We ran LAK on r2SCAN geometries on a Ga atom (bonded to 4 O at 1.81 to 1.86 Å) in InGaZnO4 (amorphous, low density, 5.24 g/cm³) (sample 7, generated by quenching, no defect introduced) (remark: such values missed their lab check; a learned potential made the glass) and found that its ⁷¹Ga quadrupole coupling constant (C_Q) is 11.4 MHz.